Simulation summary

Calculations on Hf3PN [Cmcm] with GGA-PBEsol yield a lowest optical phonon frequency at Γ (imaginary shown as negative) of 96.68 cm⁻¹. With SevenNet-0 (machine-learned potential), we obtain for CdGe2ZnO4 [Cmmm] a lowest optical phonon frequency at Γ (imaginary shown as negative) of -397.9 cm⁻¹. Calculations on CuSn2Bi [P21/m] with PET-OMat-S (machine-learned potential) (remark: doubtful) yield a lowest optical phonon frequency at Γ (imaginary shown as negative) of 30.84 cm⁻¹. Calculations on CoRu6 [R-3m] with MACE-MPA-0 (machine-learned potential) yield a lowest optical phonon frequency at Γ (imaginary shown as negative) of 66.93 cm⁻¹. With SevenNet-l3i5 (machine-learned potential), we obtain for PtCd7 [Fm-3m] a lowest optical phonon frequency at Γ (imaginary shown as negative) of 24.60 cm⁻¹. With MACE-MPA-0 (machine-learned potential), we obtain for Co2Pt2Cu3 [R3m] a lowest optical phonon frequency at Γ (imaginary shown as negative) of 36.99 cm⁻¹. With CHGNet 0.3.0+D3(BJ) (machine-learned potential), we obtain for C6H16ClN [P31c] (P = 1.5 GPa) a lowest optical phonon frequency at Γ (imaginary shown as negative) of 27.43 cm⁻¹. With PET-MAD-S 1.6+D3(BJ) (machine-learned potential), we obtain for TeAsBr [P3m1] a lowest optical phonon frequency at Γ (imaginary shown as negative) of 70.39 cm⁻¹. With GGA-PBEsol, we obtain for La2NiP [Pnma] a lowest optical phonon frequency at Γ (imaginary shown as negative) of 53.56 cm⁻¹. With PET-OMat-S (machine-learned potential), we obtain for WRuCoSi3 [Pmm2] a lowest optical phonon frequency at Γ (imaginary shown as negative) of 154.3 cm⁻¹. With HSE06, we obtain for RuTi3Al4 [P4/mmm] a lowest optical phonon frequency at Γ (imaginary shown as negative) of 46.87 cm⁻¹. Calculations on InNi3Sn3 [Cm] with PET-OMat-S (machine-learned potential) yield a lowest optical phonon frequency at Γ (imaginary shown as negative) of 90.30 cm⁻¹. With MACE-MPA-0 (machine-learned potential), we obtain for MgTaPt2 [Fm-3m] a lowest optical phonon frequency at Γ (imaginary shown as negative) of 25.00 cm⁻¹. With PET-OMAD-S (machine-learned potential), we obtain for YScTl2S4 [P2/m] a lowest optical phonon frequency at Γ (imaginary shown as negative) of 31.05 cm⁻¹. With GGA-PBEsol, we obtain for Cu2AuTe6 [P-31m] a lowest optical phonon frequency at Γ (imaginary shown as negative) of 43.54 cm⁻¹. With GGA-PBEsol, we obtain for UBi2O6 [P-3m1] a lowest optical phonon frequency at Γ (imaginary shown as negative) of 55.52 cm⁻¹, a one-third of the trace of the high-frequency dielectric tensor of 8.095 and a n_avg (long-wavelength limit, mean over directions) of 2.845. With MACE-MPA-0 (machine-learned potential), we obtain for ordered Y2S0.5Te2.5 [C2/m] a lowest optical phonon frequency at Γ (imaginary shown as negative) of 44.00 cm⁻¹. With PET-OMat-S (machine-learned potential), we obtain for MgTa2B6 [P6/mmm] a lowest optical phonon frequency at Γ (imaginary shown as negative) of 172.2 cm⁻¹. With MACE-MPA-0 (machine-learned potential), we obtain for HgSnBi [I4mm] a lowest optical phonon frequency at Γ (imaginary shown as negative) of 33.26 cm⁻¹. With rVV10, we obtain for ordered Al0.5Ga0.5Te [Cm] a lowest optical phonon frequency at Γ (imaginary shown as negative) of 45.64 cm⁻¹. With EAM (force field), we obtain for Pd9Ni2Au [P4/mmm] a lowest optical phonon frequency at Γ (imaginary shown as negative) of 63.76 cm⁻¹. Calculations on Pt8Ni [I4/mmm] with GGA-PBEsol yield a lowest optical phonon frequency at Γ (imaginary shown as negative) of 96.26 cm⁻¹. With PET-OMat-S (machine-learned potential), we obtain for ordered In0.5Ga0.5Sb [P4/mmm] a lowest optical phonon frequency at Γ (imaginary shown as negative) of -33.98 cm⁻¹. With GGA-PBEsol, we obtain for Ta6IrRh [Pm-3] a lowest optical phonon frequency at Γ (imaginary shown as negative) of 91.82 cm⁻¹.